- bare Ru(0001), reaction Hf(MeCp)2Me(OMe) → C14H19HfO* + H* (by C-H scission; Hf(MeCp)2Me(OMe) = methoxo(methyl)bis(methylcyclopentadienyl)hafnium) at a full inhibitor layer of 3-hexyne (bound by hexyne → C6H9* + ½ H2; 3.2 per nm²), 1.57 nm² cell: optB88-vdW//r2SCAN+rVV10 (remark: not checked against measurements; a product has no bond to the surface, and might desorb) reaction energy with the products still adsorbed, referenced to the separated reactants 0.41 eV
- pristine Mo(110), reaction Si(OH)(OtBu)3 → Si(OtBu)3* + OH* (Si(OH)(OtBu)3 = tris(tert-butoxy)(hydroxy)silane), simulation cell cross-section 1.12 nm²: RPBE//r2SCAN+rVV10 (remark: not checked against measurements) reaction energy to the adsorbed products relative to the separated reactants (annealed surface) 0.49 eV